crystal, space group, case, functional, remark, work function [eV]
tetragonal Ga2Ti2Hf (100) surface, "P4/mbm, No. 127", d_slab = 10.8 Å, HISS, -, 4.09
hexagonal In3AgAu2Ca3 (10-10) surface, "P-62m, No. 189", d_slab = 20.5 Å, vdW-DF3-opt2, -, 3.44
tetragonal Pt2Fe (001) surface, "I4/mmm, No. 139", d_slab = 11.3 Å, PBEsol+SOC, -, 5.25
La2Ir, P-3m1, "(10-10) surface, 14.6 Å film", rev-vdW-DF2, -, 2.92
trigonal MoW4Ta (10-10) surface, "P-3m1, No. 164", d_slab = 11.7 Å, r2SCAN, -, 4.25
orthorhombic Mo5V (100) surface, "Cmmm, No. 65", d_slab = 6.6 Å, PBEsol, -, 4.80
tetragonal Sn3Te (110) surface, "P4/mmm, No. 123", d_slab = 12.3 Å, v2-sregTM, -, 4.02
ScPd2In2, P-3m1, "(0001) surface, 10.9 Å film", PBEsol, -, 4.05
monoclinic Nb2PtTe6, "C2/m, No. 12", "freestanding sheet, 2-layer", r2SCAN, -, 4.75
triclinic Mo13V2 (001) surface, "P-1, No. 2", d_slab = 12.7 Å, HSE06, -, 3.73
monoclinic Al4Ni2Co3Ru3 (100) surface, "P2/m, No. 10", d_slab = 18.2 Å, HSE06, doubtful, 4.85
tetragonal Pt6IrFe (100) surface, "I4/mmm, No. 139", d_slab = 5.8 Å, PBEsol, -, 5.59
Au4Fe, -, "slab cut parallel to the (101) plane, ~8 Å thick ({551} of the parent cubic lattice), outermost Au replaced by Hg", LDA, -, 4.52
orthorhombic Mo2W3Nb3 (100) surface, "Immm, No. 71", d_slab = 9.0 Å, optPBE-vdW, -, 4.68
monoclinic Co2Ir3W (110) surface, "C2/m, No. 12", d_slab = 10.1 Å, EV93, -, 4.10
Co3RbO6, -, "slab cut parallel to the (010) plane, around 13 Å in thickness, indices relative to the ordered structure's axes, outermost Co exchanged for Rh", r2SCAN, -, 4.58